Simulation summary

According to DFT (r2SCAN), Ta₅NbW₆ [Immm] has a C11 of 350 GPa, a C12 of 193 GPa, a C13 of 222 GPa, a C22 of 375 GPa, a C23 of 194 GPa and a C33 of 348 GPa. At the DFT (r2SCAN) level, Nd₄Mg₇Ge₆ [C2/m] shows a C11 of 127 GPa, a C12 of 36.5 GPa, a C13 of 24.8 GPa, a C22 of 130 GPa, a C23 of 39.9 GPa and a C33 of 121 GPa.